Simulation summary

Task: estimate the RPBE//rev-vdW-DF2 result for NH2 adsorbed on Ru(0001) precovered with 0.6 cymene per nm² (1.59 nm² cell, cymene: p-cymene) (remark: the same calculation in rev-vdW-DF2 missed its lab check on clean surfaces; the clean surface's cell may differ in width).
Answer: change in adsorption energy from the clean surface (positive if weaker) 0.07 eV

Task: estimate the optB88-vdW//rev-vdW-DF2 result for HCl on N-precovered Mo(110) (8.0 N/nm²) (lateral cell area: 1.12 nm²) (remark: the same calculation in rev-vdW-DF2 missed its lab check on clean surfaces; an adsorbed state may be short-lived; it binds differently on the clean surface).
Answer: change in adsorption energy from the clean surface (positive if weaker) 0.02 eV

Task: estimate the r²SCAN+rVV10//rev-vdW-DF2 result for Al(CH3CH(CH2)CH3)3 adsorbed on Al-terminated θ-CuAl2(001) precovered with 1.6 acac per nm² (1.83 nm² cell, acac: acetylacetonate) (remark: the same calculation in rev-vdW-DF2 missed its lab check on clean surfaces; an adsorbed state may be short-lived).
Answer: change in adsorption energy from the clean surface (positive if weaker) 0.17 eV

Task: estimate the RPBE//rev-vdW-DF2 result for atomic hydrogen adsorbed on rhodium (111) with hydrogen preadsorbed at 5.1 atoms/nm² (lateral cell area: 1.57 nm²) (remark: the same calculation in rev-vdW-DF2 missed its lab check on clean surfaces; the clean surface's cell may differ in width).
Answer: change in adsorption energy from the clean surface (positive if weaker) 0.03 eV

Task: estimate the r²SCAN+rVV10//rev-vdW-DF2 result for SiH2Cl adsorbed on Si-terminated tetragonal MoSi2(112) precovered with 4.0 N(CH3)2 per nm² (lateral cell area: 1.24 nm²) (remark: the same calculation in rev-vdW-DF2 missed its lab check on clean surfaces; an adsorbed state may be short-lived).
Answer: change in adsorption energy from the clean surface (positive if weaker) 0.46 eV

Q: What does rev-vdW-DF2 give for adsorbed H atom on Si-precovered Ir(111), Si precoverage 15.5 × 10¹⁴ cm⁻² (lateral cell area: 1.61 nm²) (remark: this method missed its lab check on clean surfaces; the clean surface's cell may differ in width)?
A: The change in adsorption energy from the clean surface (positive if weaker) is 0.47 eV.

Q: What does rev-vdW-DF2 give for Al(CH3CH(CH2)CH3)3 adsorbed on Al/Ni-terminated NiAl(110) precovered with 12.2 Al per nm² (lateral cell area: 1.64 nm²) (remark: this method missed its lab check on clean surfaces; an adsorbed state may be short-lived)?
A: The change in adsorption energy from the clean surface (positive if weaker) is 0.10 eV.

Q: What does optB88-vdW//rev-vdW-DF2 give for RhCl(CO)2 on Al/Rh-terminated RhAl(110) in the presence of preadsorbed hydrogen (11.9 × 10¹⁴ atoms/cm²) (lateral cell area: 1.01 nm²) (remark: the same calculation in rev-vdW-DF2 missed its lab check on clean surfaces; an adsorbed state may be short-lived; it may split as it lands)?
A: The change in adsorption energy from the clean surface (positive if weaker) is 0.28 eV.

Task: estimate the r²SCAN+rVV10//rev-vdW-DF2 result for SiCl2SiCl3 adsorbed on Si-terminated CoSi2(111) precovered with 2.0 Co(Cp) per nm² (1.49 nm² cell) (remark: the same calculation in rev-vdW-DF2 missed its lab check on clean surfaces; the clean surface's cell may differ in width).
Answer: change in adsorption energy from the clean surface (positive if weaker) -0.43 eV

Task: estimate the optB88-vdW//rev-vdW-DF2 result for atomic Cl adsorbed on Ni/Si-terminated NiSi(111) precovered with 1.9 (Cp) per nm² (lateral cell area: 1.54 nm²) (remark: the same calculation in rev-vdW-DF2 missed its lab check on clean surfaces; the clean surface's cell may differ in width).
Answer: change in adsorption energy from the clean surface (positive if weaker) -0.14 eV

Q: What does rev-vdW-DF2 give for the H adatom on Co/Si-terminated CoSi(100) at an initial Si adatom coverage of 12.8 nm⁻² (lateral cell area: 1.56 nm²) (remark: this method missed its lab check on clean surfaces; the clean surface's cell may differ in width)?
A: The change in adsorption energy from the clean surface (positive if weaker) is -0.35 eV.